First-principles data

r2SCAN on HSE06 geometries gives a vacancy on the Ga sublattice complexed with substitutional Si on the Ga site in α-GaN (charge -1, spin 1/2, about C1 symmetry, nucleus: Ga with 4 N at 1.92 to 1.96 Å, 1.92 Å from the atom with the most spin, the lower in isotropic coupling's size of 2 such) (remark: the isotropic part lacks core polarization; in a test radical the isotropic part was over 25% off the all-electron value) an isotropic hyperfine parameter a(⁶⁹Ga) of -102 MHz and a b(⁶⁹Ga) (axial hf term, A∥ = a + 2b) of 1.10 MHz. r2SCAN on HSE06 geometries predicts that an interstitial H atom complexed with a vacancy on the In sublattice in monoclinic InGaZnO4 (P2/m, monoclinic) (Ga and Zn ordered in rows, charge -1, spin 1/2, on the In site with 6 O at a mean 2.19 Å, about Cs symmetry, nucleus: Ga with 5 O at 1.87 to 2.20 Å, 4.63 Å from the atom with the most spin, mean of 2 alike) (remark: the isotropic part lacks core polarization; in a test radical the isotropic part was over 25% off the all-electron value) has an isotropic hyperfine parameter a(⁶⁹Ga) of -7.63 MHz and a b(⁶⁹Ga) (axial hf term, A∥ = a + 2b) of 0.42 MHz. HSE predicts that substitutional W on the Ga site in monoclinic Ga2O3 (charge +2, spin 1/2, on the Ga site with 6 O at a mean 2.00 Å, about Cs symmetry, nucleus: Ga with 4 O at 1.82 to 1.89 Å, 3.38 Å from the atom with the most spin, mean of 2 alike) (remark: the isotropic part lacks core polarization) has an isotropic hyperfine parameter a(⁶⁹Ga) of 77.4 MHz and a b(⁶⁹Ga) (axial hf term, A∥ = a + 2b) of 3.52 MHz.